1. In3GeO6 [R-3]: DFT (r2SCAN) phonon-limited resistivity at 300 K 22.2 μΩ cm
2. Sr₃In₂Ge [Cmcm, #63]: r²SCAN+rVV10 bulk modulus 34 GPa
3. V4SiN3 [P63/mmc], (10-12) surface: DFT (PBEsol) surface energy 1.54 J/m2
4. SrLa₄Ni₆In₁₁ [Cmmm, #65]: DFT (r2SCAN) shear modulus 42 GPa, Young's modulus 106 GPa
5. Ba2Ir3O8 [C2/m]: DFT (r2SCAN) shear modulus 34 GPa, Young's modulus 94 GPa
6. Sr₃Ag₄Ga₄ (011) [Immm, #71]: DFT (r2SCAN) surface energy 0.74 J/m2
7. Cs₂LiAlCl₆ [P3̄m1, #164]: TASK calculated excess of the least direct gap over the band gap in TASK 0.00 eV
8. K₃SbSe₃ [P2₁3, #198]: r²SCAN+rVV10 density 3.45 g/cm³, energy above competing phases -93 meV/atom, cohesive energy 3.08 eV/atom
9. SrReN₃ [C2/c, #15]: an optimally tuned hybrid (PBE-based, with a spin-orbit correction) calculated excess of the least direct gap over the band gap, by the optimally tuned hybrid 0.05 eV
10. Nb₂O₅ [Pmmn, #59]: Boltzmann equation in r²SCAN share of the lattice thermal conductivity that is tunnelling between modes at 300 K by the Boltzmann equation in r2SCAN 5.03 %, ratio of the lattice thermal conductivity in r2SCAN at 300 K in the best direction to that in the worst 2, lattice thermal conductivity in r2SCAN at 300 K in the worst direction 5.35 W/(m K), mean width of the phonons, as a share of their frequency, in r2SCAN at 300 K 2.7 %, mean lattice thermal conductivity at 300 K by the Boltzmann equation in r2SCAN 8.59 W/(m K); vs observed: Nb2O5 (amorphous): thermal conductivity = 1 W/(m K) (film, 298 K, before heating, picosecond thermoreflectance)
11. xenotime HoPO₄: BSE on r²SCAN linear dichroism of the P K edge 0.75 Mb, depth of the P K edge's first peak under the conduction band by the Bethe-Salpeter equation 1.9 eV
12. Ti₃PdC₂ [P6₃/mmc, #194]: DFT (r2SCAN) (remark: the magnetic order is undecided) largest atomic moment 0.08 μB, magnetisation 0.06 T, size of the spin polarisation at Fermi level 17 %, lead of parallel spins over the best other order 2 meV per magnetic atom
13. Heusler Ni₂FeGa: G0W0 from PBEsol lifetime of electrons at 2 eV by G0W0 from PBEsol 2.4 fs, inelastic mean free path of electrons at 2 eV by G0W0 from PBEsol 2.4 nm, inelastic mean free path of electrons at 5 eV by G0W0 from PBEsol 1.3 nm, lifetime of holes at 2 eV by G0W0 from PBEsol 2.5 fs, inelastic mean free path of holes at 2 eV by G0W0 from PBEsol 0.3 nm, ratio of majority to minority electrons' paths at 2 eV by G0W0 from PBEsol 5.8
14. AgZnGaSe₃ [Cm, #8]: Boltzmann equation in r²SCAN+rVV10 share of the lattice thermal conductivity that is tunnelling between modes at 300 K by the Boltzmann equation in r2SCAN 5.62 %, ratio of the lattice thermal conductivity in r2SCAN with dispersion forces at 300 K in the best direction to that in the worst 1.59, lattice thermal conductivity in r2SCAN with dispersion forces at 300 K in the worst direction 1.47 W/(m K), mean width of the phonons, as a share of their frequency, in r2SCAN with dispersion forces at 300 K 3.4 %, mean lattice thermal conductivity at 300 K by the Boltzmann equation in r2SCAN 1.84 W/(m K)
15. CuNpSe₂ [P2₁/c, #14]: an independent-particle absorption spectrum (r²SCAN, shifted to HSE06's gap) calculated height of the onset of absorption above the band gap 0.30 eV, birefringence at 589 nm 0.432, refractive index at 589 nm 3.71
16. Sc₂AlSi [Amm2, #38]: linear response in r²SCAN electron-phonon coupling λ 0.24